Calculated properties

When Cd replacing Si (Cd<sub>Si</sub>) in dinickel silicide (Pnma) is calculated with r²SCAN (remark: not checked against measurements), the heat of solution of cadmium (references: bulk Cd and bulk Si) is 2.25 eV.
When an O atom (bonded to 2 Ga and 2 Zn; to 3 Ga without the defect; 2.52 Å from the defect) at an O vacancy (charge +2; the missing O was bonded to 2 Ga and 1 Zn; nearest metals Zn at 2.2 Å, Ga at 2.4 Å, Ga at 2.9 Å, Zn at 3.3 Å and Ga at 3.3 Å) in a-Ga-Zn-O (cation ratio Ga:Zn = 5:1) is calculated with HSE06 on r²SCAN geometries (remark: such values missed their lab check; a learned potential made the glass; includes a lasting rearrangement of the glass), the NQCC C_Q for ¹⁷O is 4.39 MHz.
We ran DD-PBE0 on HSE06 geometries on the Fe-Ca pair (Fe<sub>Ga</sub>–Ca<sub>Ga</sub>) in gallium(III) nitride (charge 0, spin 2, about Cs symmetry, nucleus: Ga with 4 N at 1.94 to 1.98 Å, 3.17 Å from the atom with the most spin) (remark: the isotropic part lacks core polarization) and found that its ⁶⁹Ga isotropic hyperfine coupling is 9.79 MHz and its dipolar hyperfine coupling T(⁶⁹Ga) (A∥ = A<sub>iso</sub> + 2T) is 1.20 MHz.
When the recoil ejection of Al from the surface of initially clean Al(110) with 6.7 Cl atoms added per nm² (kick along the outward normal to the Al atom, which has 7 Al-Al and 2 Al-Cl bonds to the surface and lies 2.08 Å below the highest atom, 0.90 nm² cell at 0 K) is calculated with RPBE on r²SCAN geometries (remark: the same calculation in r2SCAN missed its lab check on differences between elements' cohesive energies), the energy to remove a neutral Al atom to infinity without relaxation is 3.59 eV.
When Pca2_1 HfO<sub>2</sub> with 12.5 cat.% La filling consecutive cation layers one by one along the a axis and compensating V_O on 3.12% of O sites (stress-free, Hf28La4O62 cell, lowest unconstrained path found for polarization reversal in 32 formula units) is calculated with r²SCAN+rVV10, the V/N<sub>cation</sub> at the transition state is 34.89 Å³ and the calculated energy gap (at the transition state) is 4.4 eV.
When Co replacing Ti (Co<sub>Ti</sub>) in anatase (titania) (net spin 3 μB at charge +2 and 2 μB at charge +1, in a metastable form at charge +1) is calculated with HISS (remark: the same atoms are lower as another defect; the spin is unsure; the carrier changes its orbital on the way; the host also self-traps holes; from an extrapolated curve; such barriers missed their lab check, and real ones can be far lower), the ΔE<sub>b</sub> for hole capture, q = +1 (classical, from potential energy curves along the configuration coordinate) is 0.04 eV.
When an O atom (neighbours Zn at 1.98 Å (which has 5 O), Zn at 1.99 Å (5 O), In at 2.09 Å (6 O), In at 2.40 Å (5 O); 2.6 Å from the defect) at an O vacancy holding one H (charge -1; as H on metal; the missing O was bonded to 1 In and 2 Ga; nearest metals Ga at 1.7 Å, Ga at 1.8 Å, In at 2.4 Å, Zn at 2.8 Å and Zn at 3.2 Å) in glassy InGaZnO<sub>4</sub> is calculated with HSE06 on r²SCAN geometries (remark: such values missed their lab check; a learned potential made the glass; metals trap two of the electrons, and in HSE06 such forms are almost never as stable as charge +1), the NQCC C_Q for ¹⁷O is 2.36 MHz and the quadrupolar asymmetry parameter η<sub>Q</sub> is 0.86.
When an ordered monolayer of the amine C4H11N (R-NH2 → RNH2*, R = butyl) on clean alpha-Al<sub>2</sub>O<sub>3</sub> (1-102) (4.11 molecules per nm², 1 per cell) is calculated with BEEF-vdW on rev-vdW-DF2 geometries (remark: not checked against measurements), the grafting energy per molecule from the vapour onto the ungrafted surface (favourable when negative) is -1.56 eV.
We ran r²SCAN+rVV10 on a Ti monomer on bare InP(110) (remark: this method missed its lab check on barriers; the adatom is metastable, as it's lower once it enters or rearranges the surface; it lies within the top layers, so is no ordinary adatom; assumes that the spin changes freely along the path) and found that its adatom migration barrier for hopping in the most favorable direction is 0.887 eV and its hopping diffusion barrier E<sub>hop</sub> along the next-easiest direction after the easiest is 1.827 eV.
When the reaction Ir(MeCp)(cod)* + O* → Ir(cyclo[C(CH2)CHCHCHCH])(cod)* + OH* on Ir(211) precovered with 7.7 O per nm² (1.82 nm² cell, cod: 1,5-cyclooctadiene) is calculated with harmonic transition-state theory on optB88-vdW//rev-vdW-DF2 (remark: the same calculation in rev-vdW-DF2 missed its lab check on clean surfaces' barriers; an adsorbed state may be short-lived; may be too fast, as any rise to the separated fragments isn't counted), the log10 of the forward rate constant in site⁻¹ s⁻¹ at 200 °C and unit coverages is 1.4, the log10 of the forward rate constant in site⁻¹ s⁻¹ at 300 °C and unit coverages is 3.4 and the log10 of the forward rate constant in site⁻¹ s⁻¹ at 400 °C and unit coverages is 4.8.
We ran a mean-field microkinetic model on r²SCAN+rVV10//rev-vdW-DF2 (worse than guessing on published processes) on Rh-on-Rh(211) thermal ALD (Rh(C5H4Et)(cod) → O<sub>2</sub>) (doses: 10 Pa for 2 s then 100 Pa for 10 s, with 5 s purges, cod: 1,5-cyclooctadiene) (remark: this model missed its lab check; depends on steps whose barriers are unknown; every site acts as a step edge in the model; the precursor already loosens a ligand as it lands; the model has no sink for the precursor's carbon, so any that stays limits growth; crowding rests on a rough rule; saturation is unsure, as dense layers rebuild the surface; the slab's lower magnetic state isn't used; self-limited growth) and found that its net Rh growth per cycle at 200 °C is 1.3 atoms/nm², its net Rh growth per cycle at 300 °C is 1.7 atoms/nm² and its net Rh growth per cycle at 400 °C is 1.6 atoms/nm².
When Pt(CH3)3Cp adsorbed on Si-terminated PtSi(011) (axes b < a < c) precovered with 5.7 Cl per nm² (1.58 nm² cell) is calculated with rev-vdW-DF2, the length of the longest Pt-C bond within the adsorbed species is 2.35 Å and the r<sub>max</sub>(C–C), adsorbate-internal bonds is 1.44 Å.
When an O atom (bonded to 2 Ga and 1 Zn; 2.36 Å from the defect) at an O vacancy (charge +2; the missing O was bonded to 2 Ga and 1 Zn; nearest metals Zn at 1.8 Å, Ga at 2.0 Å, Ga at 2.4 Å, Ga at 3.0 Å and Zn at 3.2 Å) in a-Ga-Zn-O (cation ratio Ga:Zn = 1:1) is calculated with r²SCAN (remark: such values missed their lab check; a learned potential made the glass; the sign means little, as η is near 1), the NQCC C_Q for ¹⁷O is 5.24 MHz and the quadrupolar asymmetry parameter η<sub>Q</sub> is 0.93.
We ran PBEsol ΔSCF on r²SCAN geometries on a vacancy of O next to a vacancy of Zr in ZrSiO4 (I41/amd) (charge 0, atom: O with 1 O at 1.49 Å, 1 Si at 1.71 Å and 1 Zr at 2.41 Å, 2.2 Å from the defect) (remark: such values missed their lab check; less sure, as charge may have moved towards the hole) and found that its O 1s XPS chemical shift relative to the defect-free host is 2.11 eV.
When the aqueous cleavage of the Ge-Si bond of GeH2(SiH3)-SiH3 (a cluster model of SiGe) by HF2⁻ (6 further explicit waters, etchant at 1 mol/L, direct path with no adduct) is calculated with LC-ωPBE-D3(BJ)/SMD//B3LYP-D4 (remark: this method missed its lab check; ωB97M-V's barriers for Ge and SiGe are far above those from measured etch rates), the Gibbs free energy of activation ΔG‡ at 25 °C for the greatest climb from the reactants or any previously reached minimum is 171.1 kJ mol⁻¹ and the log10 of the reaction rate per bond in 1/s from the Eyring equation at 25 °C with 1 M etchant is -17.2.
We ran LAK on r²SCAN geometries on an In atom (neighbours O at 2.06, 2.13, 2.14, 2.19, 2.26 and 2.53 Å; nearest metal Ga at 3.07 Å; 4.97 Å from the defect) at an O vacancy with one H 4.0 Å away (charge 0; as H on metal; the missing O was bonded to 2 In and 2 Ga; the metals nearest to the vacant site are In at 1.7 Å, Zn at 1.8 Å, Ga at 2.2 Å, Ga at 3.2 Å and Ga at 3.6 Å) in amorphous oxide with a metal composition of In:Ga:Zn = 2:3:1 (remark: a learned potential made the glass; it may ionize in a larger cell; this form is never the stable one in HSE06) and found that its s-orbital spin population in the atom's PAW sphere is 0.003 electrons, its p-orbital spin population in the atom's PAW sphere is 0.001 electrons and its local d spin magnetization in the PAW sphere is 0.000 electrons.
When the Sc-B pair (Sc<sub>Mg</sub>–B<sub>Mg</sub>) in magnesia (charge +2, atom: O with 1 B at 1.41 Å and 4 Mg at 2.18 to 2.25 Å, 1.4 Å from the defect) is calculated with PBEsol ΔSCF on r²SCAN geometries (remark: such values missed their lab check), the O 1s XPS chemical shift relative to the defect-free host is 2.55 eV.
We ran r²SCAN on Sc replacing B (Sc<sub>B</sub>) in Al<sub>7</sub>BN<sub>8</sub> (Cm) (an ordered alloy) (remark: may be far off, from a poor partition) and found that its Bader charge of the Sc atom in charge state 0 is 1.90 e.
When a regular N atom near the interface of Si4O5N2 on Si(001) (0.1 Å into the amorphous Si4O5N2 from interface 2, total charge +1, reaction: H in a bond of the channel → H on the interface's N) is calculated with HISS (remark: one path at one site in one model; the reactants have a lower arrangement; not checked against measurements), the E<sub>a</sub>,fwd is 1.62 eV and the energy change of the reaction (products minus reactants) is -0.56 eV.
When the Ga(CH<sub>3</sub>)<sub>2</sub>Cl + HCl → Ga(CH<sub>3</sub>)Cl<sub>2</sub> + CH<sub>4</sub> protolysis transition state in the gas phase (singlet path) is calculated with ωB97X-D3(BJ), the distance between the H and C atoms of the bond being made is 1.54 Å and the Mayer bond order of the forming H-C bond is 0.28.
We ran r²SCAN on a Zn atom (bonded to 4 O; 2.42 Å from the defect) at interstitial H (charge +1; as a hydroxyl; nearest metals Ga at 2.3 Å, Zn at 2.4 Å, Zn at 2.5 Å, Zn at 2.7 Å and Ga at 2.9 Å) in amorphous In-Ga-Zn oxide (In:Ga:Zn = 1:3:2) (remark: such values missed their lab check; a learned potential made the glass; includes a lasting rearrangement of the glass) and found that its C_Q (e²qQ/h) of ⁶⁷Zn is 15.3 MHz and its quadrupolar asymmetry parameter η<sub>Q</sub> is 0.56.
We ran r²SCAN ΔSCF on the Te-Mg pair (Te<sub>P</sub>–Mg<sub>Ga</sub>) in gallium(III) phosphide (charge 0, atom: Mg with 3 P at 2.43 Å and 1 Te at 2.72 Å, part of the defect) (remark: such values missed their lab check, which had only other elements; one k-point can split like atoms by about 0.3 eV; the frozen core may make Mg's shifts 10 to 20% too large) and found that its Mg 2p BE shift referenced to the magnesium-on-gallium defect with charge -1 is 0.53 eV, its initial-state term of ΔE<sub>B</sub>(Mg 2p) (reference: Mg on the Ga site, defect charge -1) is 0.55 eV and its final-state screening term in ΔE<sub>B</sub>(Mg 2p) relative to Mg_Ga(q = -1) is -0.02 eV.
When an O vacancy near the interface of SiO2 on Si3N4 (model 2) (5.4 Å into the amorphous SiO2 from interface 1, at a site bonded to 2 Si, Fermi level at the VBM of amorphous Si3N4, against O2 molecules) is calculated with HSE (remark: one site in one model; the carrier is trapped on other atoms nearby; its rebonding leaves an atom further out short of a bond; not checked against measurements), the formation energy of the defect with charge q = +1 is 5.42 eV.
When 2 B_Mg + 2 N_O in 16-formula-unit rock-salt MgO (lowest arrangement found, stress-free, space group Cc, pseudocubic axes a ≤ b ≤ c) is calculated with PBEsol on r²SCAN+rVV10 geometries (remark: not checked against measurements; the rock-salt cell is probably only metastable), the average BEC of Mg along a is 1.99 e, the average Born effective charge of Mg along the b axis is 1.97 e, the Born effective charge along c averaged over all Mg ions is 1.97 e, the average BEC of B along a is 1.73 e, the average Born effective charge of B along the b axis is 2.21 e and the Born effective charge along c averaged over all B ions is 2.04 e.
When the Si-Si pair (Si<sub>Hf</sub>–Si<sub>Hf</sub>) in zircon-type hafnium orthosilicate (charge +2, C1 symmetry, local vibrational mode: the 4th highest of 4 found about its light atoms, in a phonon gap) is calculated with r²SCAN (remark: its lab check passed, but had no case like this; further local modes may be missing; may lie within the host's longitudinal optical band), the vibrational isotope shift Δν in the harmonic approximation with both Si atoms of the complex changed from ²⁸Si to ³⁰Si is -5.1 1/cm.
When the Ar–vacancy complex in cobalt metal (Fm-3m) (ferromagnetic, Ar next to 12 Co) is calculated with RPBE, the QTAIM atomic charge q(Ar) is -0.21 e, the V<sub>Bader</sub>(Ar) is 14.1 Å³, the local magnetic moment on Ar is 0.05 μ_B and the net magnetic moment change vs. the perfect lattice is -2.3 μ_B.
We ran B2GP-PLYP-D3(BJ)//ωB97X-D3(BJ) on the gas-phase dissociation PdF(acac) → Pd(acac) + F (acac: acetylacetonato) (remark: not checked against measurements) and found that its energy required to break the bond at T = 0 K is 3.43 eV.
We ran HSE06 on r²SCAN geometries on a Ga atom (bonded to 4 O at 1.80 to 1.89 Å) in a-In-Ga-O (cation ratio In:Ga = 1:2) (defect-free, quenched sample 4) (remark: such values missed their lab check; a learned potential made the glass; the sign means little, as η is near 1) and found that its ⁷¹Ga quadrupole coupling constant (C_Q) is 19.5 MHz.
When the reaction S-H* + Ti(NMe2)4 → S-Ti(NMe2)3* + HNMe2 (first ligand exchange) on Ge(100)-(2×1) with each dimer carrying SH on one atom and H on the other, SH always on the same side of the row (1.28 nm² cell) is calculated with rev-vdW-DF2//r²SCAN+rVV10 (remark: not checked against measurements), the adsorption energy prior to reaction, negative for binding is -0.63 eV, the reaction energy ΔE, separated reactants → separated products is -0.72 eV, the reaction energy at the most stable site found, from separated reactants to separated products is -1.03 eV, the reaction energy ΔE, separated reactants → adsorbed products (before desorption) is -1.23 eV and the desorption energy E<sub>des</sub> (gaseous product) is 0.50 eV.
We ran r²SCAN on an O atom (bonded to 2 Ga and 1 Zn; 2.88 Å from the defect) at an O vacancy holding two H (charge 0; as two H on metals; the missing O was bonded to 3 Ga; nearest metals Ga at 2.1 Å, Ga at 2.3 Å, Ga at 2.9 Å, Zn at 3.0 Å and Ga at 3.2 Å) in amorphous oxide with a metal composition of In:Ga:Zn = 1:4:1 (remark: such values missed their lab check; a learned potential made the glass; includes a lasting rearrangement of the glass) and found that its NQCC C_Q for ¹⁷O is 5.42 MHz and its quadrupolar asymmetry parameter η<sub>Q</sub> is 0.36.
When the reaction Co(tmeda)Cl2* → CoCl2* + tmeda* on Si-terminated CoSi2(111) precovered with 8.1 Cl per nm² (1.49 nm² cell, tmeda: tetramethylethylenediamine) is calculated with harmonic transition-state theory on optB88-vdW//rev-vdW-DF2 (remark: the same calculation in rev-vdW-DF2 missed its lab check on clean surfaces' barriers; the surface itself rearranges; only an estimate, as no saddle converged; may be too fast, as any rise to the separated fragments isn't counted), the log10(k<sub>1</sub>/s⁻¹), forward step, T = 200 °C is -8.1, the log10(k<sub>1</sub>/s⁻¹), forward step, T = 300 °C is -4.0, the log10(k<sub>1</sub>/s⁻¹), forward step, T = 400 °C is -1.1 and the log₁₀ of the reaction probability per gas-surface collision at 300 °C, without blocking by the layer is -12.9.
We ran r²SCAN on fcc Cu with interstitial N at its Σ5 (210)[001] symmetric tilt grain boundary (one N atom per 0.14 nm² of boundary, pulled along its normal at 0 K with the lateral lattice held, 30-site bicrystal 3.6 Å across at its narrowest with boundaries 12 Å apart, strain counted from the clean bicrystal's length) (remark: not fully relaxed) and found that its r<sub>void</sub> (largest void, to the closest nucleus) at 36% applied strain is 2.6 Å and its largest lateral slip between neighbouring atoms at 36% strain is 3.8 Å.